According to DFT-LDA, MnFe(101) surface (space group P4/mmm, tetragonal) (5.9 Å slab) (remark: doubtful) has a theoretical energy gap of 0.00 eV.

At the HSE06@PBE level, the (001) surface of HfZrO4 (space group P21/m) (21.4 Å film) (remark: doubtful: the cells may differ in a second way, such as a distortion that only some of them made, so their differences needn't come from the stated change) shows a theoretical energy gap of 5.51 eV.

According to GGA-PBEsol, Ti2VC2N (space group I4mm) has a formation enthalpy of -1.13 eV per atom.

According to r2SCAN+rVV10, the (0001) surface of α-Ga2O3 (space group R-3c) (6.7 Å film) has an EA of 3.62 eV. Experiment gives Ga2O3 (β) an electron affinity of 4 eV (bulk).